DFT results

HBr adsorbed on bare α-MoO3(010), coverage 0.77 per nm², intact
functional: r2SCAN+rVV10
shortest nonbonded distance from adsorbate Br to surface O: 3.16 Å
largest change in Br-H bond length on adsorption: 0.002 Å